Compound	Space group	Case	Theory	Film's refractive index n at 193 nm	Film's extinction coefficient k at 193 nm
tetragonal RbBa4Zr4N8F	I4/mmm, No. 139	gap: G0W0, wavelength: 193, period: 100, width: 30, height: 150	r²SCAN with the gap of G₀W₀@r²SCAN, with independent particles	2.34	1.22
monoclinic Rb3Y2ScSe3S3	C2/m, No. 12	gap: G0W0, wavelength: 193, period: 100, width: 30, height: 150	r²SCAN with the gap of G₀W₀@r²SCAN, with independent particles	2.24	0.94
monoclinic Ni4TaNb3Sb4O24	P2, No. 3	gap: HSE06, wavelength: 193, period: 100, width: 30, height: 150	r²SCAN+U with the gap of HSE06, with independent particles	2.12	1.07
tetragonal Co4Mn19S14	P-4m2, No. 115	gap: HSE06, wavelength: 193, period: 100, width: 30, height: 150	r²SCAN, with independent particles	1.96	1.22
tetragonal AgGaS2	-	gap: HSE06, wavelength: 193, period: 100, width: 30, height: 150	r²SCAN with the gap of HSE06, with independent particles	2.52	1.42
monoclinic NaAgSiS3	Cc, No. 9	gap: HSE06, wavelength: 193, period: 100, width: 30, height: 150	r²SCAN with the gap of HSE06, with independent particles	2.33	1.14
cubic MgPdF6	Pn-3, No. 201	gap: HSE06, wavelength: 193, period: 100, width: 30, height: 150	r²SCAN with the gap of HSE06, with independent particles	2.28	0.81
Sr5Ge2N6	C2/c	gap: HSE06, wavelength: 193, period: 100, width: 30, height: 150	r²SCAN with the gap of HSE06, with independent particles	2.29	1.11
rhombohedral MgGaTeIBr	R3m, No. 160	gap: HSE06, wavelength: 193, period: 100, width: 30, height: 150	r²SCAN+rVV10 with the gap of HSE06, with independent particles	2.24	1.57
tetragonal GaZrNbO6	I-4, No. 82	gap: HSE06, wavelength: 193, period: 100, width: 30, height: 150	r²SCAN with the gap of HSE06, with independent particles	2.39	1.22
triclinic Rb4Ge2Sb2OS7Br2	P1, No. 1	gap: HSE06, wavelength: 193, period: 100, width: 30, height: 150	r²SCAN with the gap of HSE06, with independent particles	2.04	1.23
orthorhombic Ni2FeS3	Pnma, No. 62	gap: HSE06, wavelength: 193, period: 100, width: 30, height: 150	r²SCAN, with independent particles	2.31	1.51
triclinic Ni4TaNb4Sb3O24	P1, No. 1	gap: HSE06, wavelength: 193, period: 100, width: 30, height: 150	r²SCAN+U with the gap of HSE06, with independent particles	2.26	1.15
monoclinic NaSrCaGeN3	C2/m, No. 12	gap: HSE06, wavelength: 193, period: 100, width: 30, height: 150	r²SCAN with the gap of HSE06, with independent particles	2.22	1.16
NaBi2NbO6	Pa-3	gap: HSE06, wavelength: 193, period: 100, width: 30, height: 150	r²SCAN+U with the gap of HSE06, with independent particles	2.25	1.24
CrTi2V2O8	P1	gap: HSE06, wavelength: 193, period: 100, width: 36, height: 150	r²SCAN+U with the gap of HSE06, with independent particles	2.26	1.12